Simulation summary

GGA-PBEsol gives CsCl-type AlRh (relaxed using the r2SCAN functional) an average Fermi velocity of 8.34 ×10⁵ m/s.
LAK predicts that B2 ScZn (Pm-3m) (r2SCAN structure) has an average Fermi velocity of 5.26 ×10⁵ m/s.
GGA-PBEsol gives GaPtSc (#62) (r2SCAN-relaxed structure, b < a < c) an average Fermi velocity of 5.51 ×10⁵ m/s.
LAK predicts that Hg (R-3m) (r2SCAN structure) (remark: the lattice has imaginary phonons at 295 K in one or more functionals) has an average Fermi velocity of 13.7 ×10⁵ m/s.
GGA-PBEsol gives AuCdLa (#189) (relaxed using the r2SCAN functional) an average Fermi velocity of 4.00 ×10⁵ m/s.
r²SCAN gives AlPtZr (#190) (relaxed using the r2SCAN functional) an average Fermi velocity of 2.27 ×10⁵ m/s.
LAK gives Ca2N (#166) (relaxed using the r2SCAN functional) (remark: without dispersion, so weakly bound layers or chains may lie too far apart) an average Fermi velocity of 5.50 ×10⁵ m/s.
GGA-PBEsol gives cubic CuIr2S4 (relaxed using the r2SCAN functional) an average Fermi velocity of 2.61 ×10⁵ m/s.
GGA-PBEsol predicts that B2OsTa2 (#128) (relaxed using the r2SCAN functional) has an average Fermi velocity of 3.60 ×10⁵ m/s.
r²SCAN predicts that Ga3Hf3Nb2 (#193) (relaxed using the r2SCAN functional) has an average Fermi velocity of 4.06 ×10⁵ m/s.
HSE gives As2BaCu2 (#139) (relaxed using the r2SCAN functional) an average Fermi velocity of 6.72 ×10⁵ m/s.
HSE gives hcp Mg (relaxed using the r2SCAN functional) an average Fermi velocity of 12.6 ×10⁵ m/s.
HSE predicts that Au4Sc (#87) (relaxed using the r2SCAN functional) has an average Fermi velocity of 8.88 ×10⁵ m/s.
r²SCAN gives Rh2Sb (#62) (r2SCAN-relaxed structure, b < a < c) an average Fermi velocity of 2.64 ×10⁵ m/s.
GGA-PBEsol predicts that Cs5Hg19 (I4/m) (r2SCAN structure) has an average Fermi velocity of 4.69 ×10⁵ m/s.
LAK predicts that LuSn2 (#63) (relaxed using the r2SCAN functional, c the shortest axis and b the longest) has an average Fermi velocity of 9.16 ×10⁵ m/s.
HSE predicts that Ni6Si2B (P-62m) (r2SCAN structure) has an average Fermi velocity of 6.10 ×10⁵ m/s.
r2SCAN + SOC predicts that Ni3Ti-type Pt3Ti (relaxed using the r2SCAN functional) has an average Fermi velocity of 2.52 ×10⁵ m/s.
HSE gives Ga2LuNi (#63) (DFT-r2SCAN optimised structure, a0 < c0 < b0) an average Fermi velocity of 7.05 ×10⁵ m/s.
LAK gives Au3KSn3 (#59) (r2SCAN-relaxed structure, a < b < c) an average Fermi velocity of 7.76 ×10⁵ m/s.
GGA-PBEsol predicts that BaIn2Pt (#63) (DFT-r2SCAN optimised structure, a0 < c0 < b0) has an average Fermi velocity of 5.99 ×10⁵ m/s.
LAK predicts that AlAu2Ti (#225) (relaxed using the r2SCAN functional) (remark: the lattice has imaginary phonons at 295 K in one or more functionals) has an average Fermi velocity of 6.05 ×10⁵ m/s.
GGA-PBEsol gives GaLi (#227) (relaxed using the r2SCAN functional) an average Fermi velocity of 7.30 ×10⁵ m/s.
HSE predicts that AsGaPd5 (#123) (relaxed using the r2SCAN functional) has an average Fermi velocity of 8.49 ×10⁵ m/s.